{"compound": "monoclinic Bi5LaO9", "space_group": "Cm, monoclinic", "method": "G0W0@r2SCAN (with r2SCAN's spin-orbit coupling added)", "calculated least direct gap by G0W0 with spin-orbit coupling [eV]": 2.15, "calculated excess of the least direct gap over the band gap by G0W0 with spin-orbit coupling [eV]": 0.02}
{"compound": "orthorhombic Pd3Mn2S6", "space_group": "Pmma, orthorhombic", "method": "r2SCAN", "formation energy [eV per atom]": -0.6}
{"compound": "CaBe(CO3)2", "space_group": "C2221", "system": "(012) surface", "method": "r2SCAN", "remark": "perhaps lowered by a distortion", "surface energy [J/m²]": 0.5}
{"compound": "Co3WN5", "space_group": "P31m", "method": "r2SCAN", "volume [Å³ per atom]": 10}
{"compound": "orthorhombic NbAl3O6", "space_group": "Cmcm, orthorhombic", "method": "r2SCAN", "calculated band gap [eV]": 2.3}
{"compound": "orthorhombic Fe2Zn5Cd2S10", "space_group": "Pma2, orthorhombic", "method": "r2SCAN+rVV10", "bulk modulus [GPa]": 60}
{"compound": "orthorhombic MnVB", "space_group": "Cmcm, orthorhombic", "method": "r2SCAN", "net magnetic moment [μB per atom]": 0.0}
{"compound": "tetragonal BeHgTe2", "space_group": "I-42d, tetragonal", "method": "HSE06's gap, shifted by Allen-Heine-Cardona theory (r2SCAN) and a learned potential's expansion (of a structure that only it relaxed)", "band gap at 300 K, with r2SCAN's phonons [eV]": 1.69}
{"compound": "monoclinic CoLaSrSbO6", "space_group": "Pc, monoclinic", "method": "r2SCAN+U", "net magnetic moment [μB per atom]": 0.0}
{"compound": "rhombohedral La2SbSe", "space_group": "R-3m, rhombohedral", "method": "r2SCAN", "volume [Å³ per atom]": 32}
{"compound": "Na3Os5Pb2", "space_group": "P21/c", "method": "r2SCAN", "volume [Å³ per atom]": 22}
{"compound": "K3TlTi2Nb2Te8", "space_group": "P-3m1", "system": "double counting: fixed, bands: pbesol, kelvin: 600", "method": "PBEsol+DMFT at 600 K with a fixed double counting, paramagnetic", "paramagnet's gap by DMFT [eV]": 0.0, "mass enhancement by DMFT": 1.63, "electronic heat capacity coefficient γ by DMFT, per formula unit [mJ/(mol K²)]": 37.6, "paramagnet's largest lasting local moment along one axis by DMFT [μB]": 0.61, "largest instantaneous local moment along one axis by DMFT [μB]": 1.79}
{"compound": "tetragonal HgBaNaSb", "space_group": "P4/nmm, tetragonal", "method": "r2SCAN", "density [g/cm³]": 6.40, "energy above competing phases [meV/atom]": 43, "cohesive energy [eV/atom]": 2.31}
{"compound": "hexagonal Ru2MnErB4", "space_group": "P-6m2, hexagonal", "method": "r2SCAN", "shear modulus [GPa]": 86, "Young's modulus [GPa]": 220}
{"compound": "orthorhombic VOF", "space_group": "Pna2_1, orthorhombic", "method": "r2SCAN+U", "calculated least direct gap [eV]": 0.43}
{"compound": "trigonal Pa2InS6", "space_group": "P-3, trigonal", "system": "(12-30) face", "method": "r2SCAN+rVV10", "work function [eV]": 5.1}